Simulation summary

| Crystal | Symmetry | System | Functional | Remark | Result | experiment |
|---|---|---|---|---|---|---|
| Sr3Ga2As4 | C2/m | +0.5% uniaxial strain along [010] | GGA-PBEsol | - | D(E) averaged from about 0.2 eV below to about 0.2 eV above EF 0.107 states/eV per atom; strain energy per atom 0.109 meV/atom; σ_uniaxial (tensile > 0) 0.353 GPa | - |
| monoclinic O3Y2 | - | at 5 GPa | GLLB-SC | - | calculated min. direct gap 7.598 eV | O3Y2 (cubic, Ia-3) at ambient pressure: band gap 5.6 eV |
| C10H8Br2Cl2N2Pt | #2 | at 2 GPa | HSE06+D3(BJ) | - | calculated E_gap 3.07 eV | - |
| Ca2LuP3Pd7 | #119 | - | MACE-MPA-0 (machine-learned potential) | - | wavenumber of the lowest-lying optical phonon at the Brillouin zone centre (negative if imaginary) 45.64 cm^-1 | - |
| CoPd5 | #38 | - | r²SCAN | - | atomic volume 14.5 Å³ per atom | - |
| AgAu | #11 | - | r²SCAN | doubtful: it includes the strain energy of another functional's geometry | enthalpy of formation -0.06 eV atom⁻¹ | Ag0.5Au0.5 (alloy, Fm-3m): formation enthalpy -0.95 kcal/mol (solid solution) |
| CoIrMgSn | #216 | (110) in-plane biaxial strain of -3% | PBEsol+DMFT | - | max. long-lived d moment (PM state) 0.382 μB; highest instantaneous on-site magnetic moment of the d electrons 1.371 μB; ratio of the quasiparticle effective mass to the band mass 1.680 | - |
| Fe2P2U | #129 | (001) in-plane biaxial strain of +1.5% | optB86b-vdW | - | D(E) averaged from about 0.2 eV below to about 0.2 eV above EF 1.057 states/eV per atom; spin polarisation in the vicinity of the Fermi level 45.77 %; highest spin moment of any atom 0.443 μB | - |
| Mn5Si3-type Nb5Si3 | - | - | GGA-PBEsol | - | power reflection coefficient at 589 nm 58.28 %; index of refraction at 589 nm 3.698; k (589 nm) 3.658; index of refraction at 193 nm 2.036; k (193 nm) 2.302 | - |
| Pt3W | #166 | - | HISS | - | C33 489.9 GPa; C44 74.06 GPa; ν (Hill average) 0.430; vL (polycrystal) 4.109 km s⁻¹; shear sound speed (polycrystalline) 1.442 km s⁻¹; ΘD (elastic) 197.5 K | - |
| Ag2NbTa3W2 | #25 | - | GGA-PBEsol | - | enthalpy of formation 0.17 eV atom⁻¹ | - |
| MoNbS8W2 | #25 | - | r2SCAN+D3(BJ) | - | enthalpy of formation -1.06 eV atom⁻¹ | - |
| AlCo2Rh2Ti2Zn | #74 | - | WC | doubtful: it includes the strain energy of another functional's geometry | energy relative to the ordered P-4m2 structure -11.78 meV/atom | - |
| Fe7Ni3PdRu3 | #99 | - | GGA-PBEsol | doubtful | net magnetization 1.01 μ_B/atom | - |
| FeMnSn | #62 | (001) in-plane biaxial strain of -1.2% | MACE-MPA-0 (machine-learned potential) | - | strain energy per atom 3.084 meV/atom; average in-plane normal stress (+ tensile, − compressive) -2.690 GPa | - |
| O | Cmcm | - | HSE06+D3 | - | calculated min. direct gap 2.274 eV; 50th-percentile optical transition energy 3.814 eV | - |
| Ag2Cu7 | P-31m | on the lattice of Ni2Cu7 | r²SCAN | - | average nearest-neighbor distance 2.435 Å; mean bond length between the Ag site and its 12 nearest neighbours 2.536 Å | - |
| Au2CaSn2Sr | #164 | - | r²SCAN | - | D(E) averaged from about 0.2 eV below to about 0.2 eV above EF 0.317 states/eV per atom | - |
| AgCu3O4 | #65 | - | r²SCAN | - | mass per unit volume 6.459 g/cc; average nearest-neighbor distance 1.934 Å; unit-cell edge length a 5.721 Å; length of lattice vector b 10.65 Å; cell parameter along the c axis 3.058 Å | - |
| DyO2Rb | #166 | - | r²SCAN | - | net magnetization 1.25 μ_B/atom | - |
| TiTaNbCo | F-43m | on the lattice of TiTaMoCo | MACE-MPA-0 (machine-learned potential) | - | bulk modulus B0 261 GPa | - |
| CdHgSe3TeZn2 | #9 | - | HSE06 | - | mass per unit volume 6.092 g/cc; average nearest-neighbor distance 2.553 Å; unit-cell edge length a 14.74 Å; length of lattice vector b 8.555 Å; cell parameter along the c axis 8.546 Å; β angle of the conventional unit cell 125.1 ° | - |
| CsI5Zn2 | #5 | - | PBEsol+D3 | doubtful | direction-averaged hole mass mh (harmonic mean) 1.098 m₀ | - |
| In2Ir2MgNiTi3 | #38 | - | HSE12s | - | calculated E_gap 0.00 eV | - |